{"formula": "V-Ni-Al-Ga compound V2Ni8AlGa", "sg": "P-1, triclinic", "xc": "LDA", "remark": "doubtful: it includes the strain energy of another functional's geometry", "formation energy per atom [eV per atom]": -0.3}
{"formula": "HfZrN2 (hafnium zirconium nitride)", "sg": "P321, trigonal", "xc": "r²SCAN", "formation energy per atom [eV per atom]": -1.7}